{"compound": "(001)Si/Si4O5N2 structure", "system": "O atom (bonded to 2 Si at 1.61 to 1.64 Å with an angle of 147°; 2.4 Å from the defect's centre; 0.6 Å into the amorphous Si4O5N2 from the interface) at a regular Si-Si bond with added F (charge 0; spin moment 1 μB; 0.9 Å into the Si from the interface) in a stack", "method": "HSE06 ΔSCF", "remark": "atoms' shifts narrowly missed their lab check; one small model of the interface; the mean of any spin-split line; a bond of the stack has broken", "core-level O 1s binding-energy shift (relative to the mean line inside the amorphous Si4O5N2 without the defect) [eV]": -0.82}
{"compound": "SiO2 on Si0.75Ge0.25(110) strained to Si", "system": "O atom (bonded to 2 Si at 1.61 Å with an angle of 146°; 3.5 Å from the defect's centre; 5.0 Å into the amorphous SiO2 from the interface) at an O vacancy (charge 0; 3.4 Å into the amorphous SiO2 from the interface) in a stack", "method": "HSE06 ΔSCF", "remark": "atoms' shifts narrowly missed their lab check; one small model of the interface", "core-level O 1s binding-energy shift (relative to the mean line inside the amorphous SiO2 without the defect) [eV]": -0.19}
{"compound": "amorphous InGa3Zn2O8 capped with amorphous HfO2", "system": "O atom (bonded to 1 H at 0.97 Å and 2 Hf at 2.15 to 2.18 Å; bonded to the added H; 0.1 Å into the amorphous InGa3Zn2O8 from the interface) at an O vacancy with added 2 H (charge +4; 1.0 Å into the amorphous HfO2 from the interface) in a stack", "method": "r²SCAN ΔSCF on HSE06 geometries", "remark": "atoms' shifts narrowly missed their lab check; one small model of the interface; includes a wider rearrangement of the stack; the passivant doesn't stay bonded at the defect", "core-level O 1s binding-energy shift (relative to the mean line inside the amorphous InGa3Zn2O8 without the defect) [eV]": 1.62}
{"compound": "bare AlN(10-10)", "system": "O atom (bonded to N, and to Al of the surface) of intact adsorbed N2O, coverage 1.08 per nm²", "method": "PBEsol ΔSCF on r²SCAN+rVV10 geometries", "remark": "not checked against measurements", "core-level O 1s binding-energy shift (relative to O bonded to N in gaseous N2O) [eV]": -5.20}
{"compound": "hydroxylated wurtzite ZnO(0001), with 5.6 bridging OH per nm²", "system": "O atom (in HO2; bonded to O, and to 2 Zn of the surface) of the adsorbed product of the step OH* + H2O2 → OOH* + H2O, coverage 0.92 per nm²", "method": "HSE06 ΔSCF on r²SCAN+rVV10 geometries", "remark": "not checked against measurements; the slab has an unscreened polarization field; the product may have lower forms; less sure, as electrons probably drifted into a level that the hole pulls down", "core-level O 1s binding-energy shift (relative to O bonded to H and O in gaseous H2O2) [eV]": -6.13}
{"compound": "amorphous HfO2 on amorphous InGaZn4O7", "system": "O atom (bonded to 2 Zn at 2.06 to 2.20 Å, 1 In at 2.14 Å and 1 Hf at 2.16 Å; 3.1 Å from the defect's centre; 1.0 Å into the amorphous InGaZn4O7 from the interface) at an O vacancy (charge +2; 0.6 Å into the amorphous InGaZn4O7 from the interface) in a stack", "method": "PBEsol ΔSCF on HSE06 geometries", "remark": "atoms' shifts narrowly missed their lab check; one small model of the interface; includes a wider rearrangement of the stack", "core-level O 1s binding-energy shift (relative to the mean line inside the amorphous InGaZn4O7 without the defect) [eV]": -0.44, "initial-state part of the O 1s shift (relative to the mean line inside the amorphous InGaZn4O7 without the defect) [eV]": -0.40, "final-state (screening) part of the O 1s shift (relative to the mean line inside the amorphous InGaZn4O7 without the defect) [eV]": -0.04}
{"compound": "interface model of orthorhombic Hf0.5Zr0.5O2(100) on a-Al2O3", "system": "O atom (bonded to 1 Al at 1.76 Å, 1 Hf at 2.09 Å and 1 Zr at 2.12 Å; 5.1 Å from the defect's centre; 0.1 Å into the orthorhombic Hf0.5Zr0.5O2 from the interface) at interstitial O (charge 0; 4.1 Å into the amorphous Al2O3 from the interface) in a stack", "method": "r²SCAN ΔSCF on HSE06 geometries", "remark": "atoms' shifts narrowly missed their lab check; one small model of the interface; the alloy is an ordered stand-in; a lower structure may be missing", "core-level O 1s binding-energy shift (relative to the mean line inside the orthorhombic Hf0.5Zr0.5O2 without the defect) [eV]": 0.07}
{"compound": "amorphous HfO2 capacitor with Ti3AlC(001) electrodes", "system": "O atom (bonded to 1 Ti at 1.98 Å and 2 Hf at 2.02 to 2.06 Å; 4.1 Å from the defect's centre; 2.0 Å into the amorphous HfO2 from the electrode's outer plane) at O on C's site (2.0 Å into the electrode from the electrode's outer plane) in a stack", "method": "r²SCAN ΔSCF", "remark": "atoms' shifts narrowly missed their lab check; one small model of the interface; the stack's own moments are left out", "core-level O 1s binding-energy shift (relative to the same atom without the defect) [eV]": 0.07}
{"compound": "hydroxylated (0001) slab of hexagonal La2O3 (OH coverage: 10.0 nm⁻²)", "system": "surface O atom (bonded to H and 2 La; 0.2 Å above the adsorbate-free surface's top heavy atom) beside reacted XeF2 (split into Xe (with no bond to the surface) and 2 × F (on La)), coverage 0.83 × 10¹⁴ cm⁻²", "method": "HSE06 ΔSCF on r²SCAN+rVV10 geometries", "remark": "its lab check passed, but had no case like this; one of several forms of this termination; the surface is metastable, as it has a lower form; the substrate's O line converged slowly; other products may be lower; a little less sure, as it converged slowly", "core-level O 1s binding-energy shift (relative to the substrate's own line) [eV]": 2.04}
{"compound": "HfO2/SiO2/Si(001)", "system": "O atom (bonded to 2 Si at 1.62 to 1.70 Å and 1 Hf at 2.42 Å; 2.5 Å from the defect's centre; 0.9 Å into the amorphous SiO2 from the SiO2/HfO2 interface nearest the channel's upper face) at an O vacancy (charge 0; 1.6 Å into the amorphous SiO2 from the SiO2/HfO2 interface nearest the channel's upper face) in a stack", "method": "HSE06 ΔSCF", "remark": "atoms' shifts narrowly missed their lab check; one small model of the interface", "core-level O 1s binding-energy shift (relative to the mean line inside the amorphous SiO2 on the channel's upper face without the defect) [eV]": 0.61}
{"compound": "amorphous ternary oxide containing indium and zinc in a mole ratio of 2 to 1", "system": "O atom (neighbours Zn at 1.95 Å (which has 5 O), In at 2.10 Å (6 O), In at 2.20 Å (5 O), In at 2.36 Å (6 O); 2.47 Å from the defect) at interstitial H (charge -1; as H on metal; nearest metals Zn at 2.0 Å, In at 2.0 Å, Zn at 2.0 Å, Zn at 2.3 Å and Zn at 3.1 Å)", "method": "r²SCAN ΔSCF", "remark": "not checked against measurements; a learned potential made the glass; it may ionize in a larger cell; usually not the lowest form at this charge; without the cell's charged background, about 0.2 eV higher per unit of positive charge", "core-level O 1s binding-energy shift (relative to its element's mean in the defect-free film) [eV]": -0.51}
{"compound": "amorphous 1:4:1 indium-gallium-zinc oxide", "system": "O atom (neighbours Ga at 1.83 Å (which has 4 O), Ga at 1.97 Å (5 O), In at 2.16 Å (5 O); 3.82 Å from the defect) at an O vacancy (charge 0; the missing O was bonded to 1 Ga and 2 Zn; nearest metals Zn at 1.5 Å, Ga at 1.7 Å, Zn at 1.9 Å, Ga at 3.2 Å and In at 3.6 Å)", "method": "HSE06 ΔSCF on r²SCAN geometries", "remark": "not checked against measurements; a learned potential made the glass; includes a lasting rearrangement of the glass", "core-level O 1s binding-energy shift (relative to its element's mean in the defect-free film) [eV]": -0.20}
{"compound": "amorphous In-Ga-Zn oxide (In:Ga:Zn = 1:3:6)", "system": "O atom (neighbours Ga at 1.84 Å (which has 4 O), Zn at 1.84 Å (3 O), Ga at 1.87 Å (4 O); 3.2 Å from the defect) at an O vacancy (charge +2; the missing O was bonded to 2 Ga and 1 Zn; nearest metals Ga at 1.8 Å, Zn at 1.9 Å, Ga at 2.7 Å, In at 3.1 Å and Zn at 3.1 Å)", "method": "HSE06 ΔSCF on r²SCAN geometries", "remark": "not checked against measurements; a learned potential made the glass; without the cell's charged background, about 0.2 eV higher per unit of positive charge", "core-level O 1s binding-energy shift (relative to its element's mean in the defect-free film) [eV]": 0.79}
{"compound": "amorphous ternary oxide containing gallium and zinc in a mole ratio of 2 to 1", "system": "O atom (neighbours Ga at 1.81 Å (which has 4 O), Ga at 1.86 Å (4 O), Zn at 1.99 Å (4 O)), pristine, quenched model 6", "method": "LAK ΔSCF on r²SCAN geometries", "remark": "not checked against measurements; a learned potential made the glass", "core-level O 1s binding-energy shift (relative to its element's mean in the defect-free film) [eV]": 0.22}
{"compound": "bixbyite In2O3", "space_group": "Ia-3", "system": "Ga on In's site next to N on O's site, charge +1, on the In site with 6 O at 2.13 to 2.23 Å, atom: O with 1 N at 1.56 Å and 2 In at 2.23 to 2.26 Å, 1.6 Å from the defect", "method": "PBEsol ΔSCF on r²SCAN geometries", "remark": "such values missed their lab check", "core-level O 1s binding-energy shift (relative to the perfect crystal) [eV]": 1.39}
{"compound": "amorphous ternary oxide containing gallium and zinc in a mole ratio of 5 to 1", "system": "O atom (neighbours Ga at 1.84 Å (which has 4 O), Ga at 1.84 Å (3 O), Zn at 1.89 Å (4 O); 2.61 Å from the defect) at an O vacancy holding one H (charge -1; as H on metal; the missing O was bonded to 3 Ga; nearest metals Ga at 1.8 Å, Ga at 1.8 Å, Ga at 1.9 Å, Zn at 3.6 Å and Ga at 3.6 Å)", "method": "r²SCAN ΔSCF", "remark": "not checked against measurements; a learned potential made the glass; metals trap two of the electrons; without the cell's charged background, about 0.2 eV higher per unit of positive charge", "core-level O 1s binding-energy shift (relative to its element's mean in the defect-free film) [eV]": -0.30}
{"compound": "amorphous In-Ga-Zn oxide (In:Ga:Zn = 2:1:3)", "system": "O atom (neighbours Ga at 1.90 Å (which has 4 O), Zn at 2.04 Å (4 O), Zn at 2.19 Å (4 O), In at 2.21 Å (5 O); 2.19 Å from the defect) at an O vacancy (charge 0; the missing O was bonded to 3 In and 1 Zn; nearest metals In at 2.2 Å, In at 2.3 Å, Zn at 2.4 Å, Zn at 3.2 Å and Zn at 3.2 Å)", "method": "LAK ΔSCF on r²SCAN geometries", "remark": "not checked against measurements; a learned potential made the glass; it may ionize in a larger cell; includes a lasting rearrangement of the glass", "core-level O 1s binding-energy shift (relative to its element's mean in the defect-free film) [eV]": 0.49}
{"compound": "metal-insulator-metal stack (amorphous SiO2, W(110) electrodes, O excess of 1.8 atoms/nm²)", "system": "O atom (bonded to 1 Si at 1.58 Å and 1 Al at 1.74 Å with an angle of 142°; bonded to the added Al; 3.6 Å into the amorphous SiO2 from the electrode's outer plane) at Al on Si's site (3.0 Å into the amorphous SiO2 from the electrode's outer plane) in a stack", "method": "LAK ΔSCF on r²SCAN geometries", "remark": "atoms' shifts narrowly missed their lab check; one small model of the interface; the stack has a lower, rebuilt form; includes a wider rearrangement of the stack", "core-level O 1s binding-energy shift (relative to the same atom without the defect) [eV]": -1.10}
{"compound": "nitrided SiO2/4H-SiC (polar faces)", "system": "O atom (bonded to 2 Si at 1.63 Å with an angle of 122°; 4.3 Å from the defect's centre; 3.1 Å into the amorphous SiO2 from the interface at the Si face (0001) of 4H-SiC) at an O vacancy (charge 0; 5.4 Å into the amorphous SiO2 from the interface at the C face (000-1) of 4H-SiC) in a stack", "method": "PBEsol ΔSCF on HSE06 geometries", "remark": "atoms' shifts narrowly missed their lab check; one small model of the interface", "core-level O 1s binding-energy shift (relative to the mean line inside the amorphous SiO2 without the defect) [eV]": -0.83, "initial-state part of the O 1s shift (relative to the mean line inside the amorphous SiO2 without the defect) [eV]": -0.32, "final-state (screening) part of the O 1s shift (relative to the mean line inside the amorphous SiO2 without the defect) [eV]": -0.51}
{"compound": "α-cristobalite SiO2(101) slab with single (Q3) silanols at a coverage of 4.9 nm⁻²", "system": "O atom (in C4H12NO3Si; bonded to O and C; accepting an H bond from O) of the adsorbed product of the step O-SiH2(NEt2)* + O3 → O-SiH2(NEtCHMe-OOOH)* (earlier: SiH2(NEt2)2 binds at O-H and loses NEt2 as HNEt2), coverage 0.61 × 10¹⁴ cm⁻²", "method": "HSE06 ΔSCF on r²SCAN+rVV10 geometries", "remark": "not checked against measurements; the product may have lower forms; less sure, as electrons probably drifted into a level that the hole pulls down", "core-level O 1s binding-energy shift (relative to O bonded to O in gaseous O3) [eV]": -2.53}
{"compound": "amorphous Ga-Zn oxide (Ga:Zn = 1:1)", "system": "O atom (neighbours Ga at 1.83 Å (which has 4 O), Ga at 1.90 Å (4 O), Ga at 2.12 Å (4 O); 2.57 Å from the defect) at interstitial H (charge -1; as H on metal; nearest metals Ga at 1.5 Å, Zn at 2.1 Å, Ga at 2.7 Å, Zn at 2.9 Å and Ga at 3.1 Å)", "method": "r²SCAN ΔSCF", "remark": "not checked against measurements; a learned potential made the glass; usually not the lowest form at this charge; includes a lasting rearrangement of the glass; without the cell's charged background, about 0.2 eV higher per unit of positive charge", "core-level O 1s binding-energy shift (relative to its element's mean in the defect-free film) [eV]": 0.23}
{"compound": "zinc-blende InP", "space_group": "F-43m", "system": "O on P's site next to O on P's site, charge 0, atom: O with 4 In at 2.20 to 2.70 Å, part of the defect", "method": "PBEsol ΔSCF on r²SCAN geometries", "remark": "such values missed their lab check; one k-point can split like atoms by about 0.3 eV", "core-level O 1s binding-energy shift (relative to O on P's site at charge +1) [eV]": -0.72}
{"compound": "SiO2 on Si(001)", "system": "O atom (bonded to 2 Si at 1.61 to 1.65 Å with an angle of 153°; 3.5 Å from the defect's centre; 0.4 Å into the amorphous SiO2 from the interface) at a Si dangling bond (backed by three Si) (charge 0; spin moment 1 μB; 0.8 Å into the Si from the interface) in a stack", "method": "r²SCAN ΔSCF on HSE06 geometries", "remark": "atoms' shifts narrowly missed their lab check; one small model of the interface; the mean of any spin-split line", "core-level O 1s binding-energy shift (relative to the same atom without the defect) [eV]": 0.00}
{"compound": "amorphous ternary oxide containing indium and zinc in a mole ratio of 5 to 1", "system": "O atom (neighbours In at 2.17 Å (which has 4 O), In at 2.18 Å (5 O), In at 2.19 Å (6 O), In at 2.33 Å (6 O); 3.61 Å from the defect) at an O vacancy holding two H (charge 0; as two H on metals; the missing O was bonded to 2 In and 1 Zn; nearest metals Zn at 1.9 Å, In at 2.2 Å, In at 2.4 Å, Zn at 3.2 Å and In at 3.4 Å)", "method": "HSE06 ΔSCF on r²SCAN geometries", "remark": "not checked against measurements; a learned potential made the glass; the structure isn't a minimum in HSE06", "core-level O 1s binding-energy shift (relative to its element's mean in the defect-free film) [eV]": 0.11}